Calculated properties

Task: estimate the B2GP-PLYP-D3(BJ)//ωB97X-D3(BJ) result for the gas-phase dissociative ionization e⁻ + Cr(CO)4(NMe3) → Cr(CO)4 + NMe3⁺ + 2 e⁻ (remark: not checked against measurements).
Answer: reaction threshold energy from thermochemistry at 0 K 9.55 eV

Task: estimate the PBE0-D3(BJ)//ωB97X-D3(BJ) result for the gas-phase ion-pair formation e⁻ + Hf(NH2)2(NMe2) → Hf(NH2)2⁻ + NMe2⁺ (rearranged) + e⁻ (remark: not checked against measurements).
Answer: reaction threshold energy from thermochemistry at 0 K 9.53 eV

Q: What does r2SCAN-D4//ωB97X-D3(BJ) give for the gas-phase ion-pair formation e⁻ + MoO2Cl2(thf) → MoOCl2(thf)⁺ + O⁻ + e⁻ (thf: tetrahydrofuran) (remark: not checked against measurements)?
A: The reaction threshold energy from thermochemistry at 0 K is 11.36 eV.

Q: What does B2GP-PLYP-D3(BJ)//ωB97X-D3(BJ) give for the gas-phase ion-pair formation e⁻ + NbCl4(SMe) → NbCl4⁻ + SMe⁺ (rearranged) + e⁻ (remark: not checked against measurements)?
A: The reaction threshold energy from thermochemistry at 0 K is 7.70 eV.

Q: What does ωB97M-V//ωB97X-D3(BJ) give for the NiPr2⁻ + PH2 fragmentation channel in DEA to gaseous PH2(NiPr2) (remark: not checked against measurements)?
A: The reaction threshold energy from thermochemistry at 0 K is 2.03 eV.

Task: estimate the r2SCAN-D4//ωB97X-D3(BJ) result for the gas-phase ion-pair formation e⁻ + SeMe(OtBu) → SeMe⁻ + OtBu⁺ (rearranged) + e⁻ (remark: not checked against measurements).
Answer: reaction threshold energy from thermochemistry at 0 K 6.41 eV

Q: What does B2GP-PLYP-D3(BJ)//ωB97X-D3(BJ) give for the gas-phase dissociative electron attachment e⁻ + AlMe2(NC4H8) → AlMe(NC4H8)⁻ + CH3 (ligand: pyrrolidino) (remark: not checked against measurements)?
A: The reaction threshold energy from thermochemistry at 0 K is 2.55 eV.

Q: What does PBE0-D3(BJ)//ωB97X-D3(BJ) give for the gas-phase dissociative ionization e⁻ + Sb(SiMe3)Cl2 → SbCl2⁺ + SiMe3 + 2 e⁻ (remark: not checked against measurements)?
A: The reaction threshold energy from thermochemistry at 0 K is 10.86 eV.

Task: estimate the PBE0-D3(BJ)//ωB97X-D3(BJ) result for the gas-phase dissociative electron attachment e⁻ + LaCl2(OSiMe3) → LaCl2 + OSiMe3⁻ (remark: not checked against measurements).
Answer: reaction threshold energy from thermochemistry at 0 K 2.83 eV

Task: estimate the ωB97M-V//ωB97X-D3(BJ) result for the gas-phase ion-pair formation e⁻ + SnMe3(NiPr2) → SnMe2(NiPr2)⁺ + CH3⁻ + e⁻ (remark: not checked against measurements).
Answer: reaction threshold energy from thermochemistry at 0 K 8.61 eV

Q: What does ωB97M-V//ωB97X-D3(BJ) give for the gas-phase dissociative ionization e⁻ + Cu(nacnac)(C2H4) → Cu(C2H4) + nacnac⁺ (rearranged) + 2 e⁻ (nacnac: N,N'-dimethyl-2,4-pentanediiminato) (remark: not checked against measurements)?
A: The reaction threshold energy from thermochemistry at 0 K is 8.97 eV.

Task: estimate the ωB97M-V//ωB97X-D3(BJ) result for the gas-phase dissociative electron attachment e⁻ + Ti(OMe)3(OSiMe3) → Ti(OMe)3 + OSiMe3⁻ (remark: not checked against measurements).
Answer: reaction threshold energy from thermochemistry at 0 K 1.78 eV

Task: estimate the PBE0-D3(BJ)//ωB97X-D3(BJ) result for the gas-phase ion-pair formation e⁻ + Nb(iPr)F4 → Nb(iPr)F3⁺ + F⁻ + e⁻ (remark: not checked against measurements).
Answer: reaction threshold energy from thermochemistry at 0 K 9.12 eV

Q: What does PBE0-D3(BJ)//ωB97X-D3(BJ) give for the gas-phase ion-pair formation e⁻ + Cr(CO)5(PH3) → Cr(CO)5⁻ + PH3⁺ + e⁻ (remark: not checked against measurements)?
A: The reaction threshold energy from thermochemistry at 0 K is 9.09 eV.

Q: What does r2SCAN-D4//ωB97X-D3(BJ) give for the gas-phase dissociative electron attachment e⁻ + BCl2(iPr-amd) → BCl2⁻ + iPr-amd (iPr-amd: N,N'-diisopropylacetamidinato) (remark: not checked against measurements)?
A: The reaction threshold energy from thermochemistry at 0 K is 3.90 eV.

Q: What does B2GP-PLYP-D3(BJ)//ωB97X-D3(BJ) give for the gas-phase dissociative ionization e⁻ + YH(tBu)2 → Y(tBu)2 + H⁺ + 2 e⁻ (remark: not checked against measurements)?
A: The reaction threshold energy from thermochemistry at 0 K is 16.58 eV.